- CaMgPN3 (Cm), 1 + 1 superlattice: r²SCAN avg. distance from Mg to its 4 NNs 2.231 Å, avg. distance from Ca to its 4 NNs 2.303 Å